Calculated properties

crystal	space group	system	method	remark	result
LaLu2TaO7	Cmcm	-	PBEsol	-	hole effective mass (harmonic mean over directions) 1.472 m₀
NaCaSbCl6	P312	-	HLE17	doubtful	hole effective mass (harmonic mean over directions) 2.259 m₀
Xe	Fm-3m	-	TASK	doubtful	hole effective mass (harmonic mean over directions) 2.542 m₀
K2Sb2TeSe3	P1	on the lattice of Rb2Sb2TeSe3	PBEsol	doubtful	hole effective mass (harmonic mean over directions) 1.484 m₀
C8H2I4O4	C2/m	at 4.5 GPa	rVV10	-	hole effective mass (harmonic mean over directions) 0.669 m₀
Mg2SbPO6	Cmcm	-	PBEsol	-	hole effective mass (harmonic mean over directions) 2.371 m₀
AlPSiS	P3m1	-	LDA (VWN)	-	hole effective mass (harmonic mean over directions) 0.583 m₀
C10H4N4S4	P2_1/c	-	r2SCAN+D3(BJ)	doubtful	hole effective mass (harmonic mean over directions) 1.140 m₀
Nb3TeI7	P3m1	-	rev-vdW-DF2	doubtful	hole effective mass (harmonic mean over directions) 2.455 m₀
CaMn2O8	P-3m1	-	HSE06+D3(BJ)	doubtful	hole effective mass (harmonic mean over directions) 2.641 m₀
cubic perovskite KMnCl3	-	-2% biaxial strain in the (111) plane	r2SCAN	doubtful	hole effective mass (harmonic mean over directions) 1.159 m₀
CsRbPdH4	I-4m2	-	HSE06	doubtful	hole effective mass (harmonic mean over directions) 8.173 m₀
CaK2I4	C2/m	-	r2SCAN	doubtful	hole effective mass (harmonic mean over directions) 1.082 m₀
ScInS2	P6_3/mmc	-0.5% biaxial strain in the (10-10) plane	r2SCAN	-	hole effective mass (harmonic mean over directions) 0.293 m₀; strain-induced change in total energy 0.405 meV per atom; half-trace of the in-plane stress tensor (compression negative) -0.581 GPa
ZrPtS4	P2/m	+1% uniaxial strain along [001], other dimensions held	r2SCAN+D3(BJ)	doubtful	hole effective mass (harmonic mean over directions) 0.681 m₀
Hf2ZrSn2S10	P-3m1	-	r2SCAN	-	hole effective mass (harmonic mean over directions) 1.132 m₀